Computed values

Task: estimate the DFT (LDA) result for the (110) facet of WRu₃Si₂ in P4/mmm (slab thickness = 8.1 Å).
Answer: work function 5.05 eV